r2SCAN on HSE06 geometries run on wurtzite ZnO [P63mc], N on O's site next to a vacancy of O, charge 0, spin 1/2, about Cs symmetry, nucleus: Zn with 1 N at 1.87 Å and 2 O at 1.96 Å, 3.39 Å from the atom with the most spin (remark: this charge is never the stable one; the isotropic part lacks core polarization) finished: ⁶⁷Zn Fermi contact parameter a = -23.0 MHz, axial component (A∥ − A_iso)/2 of the ⁶⁷Zn hyperfine tensor = 3.47 MHz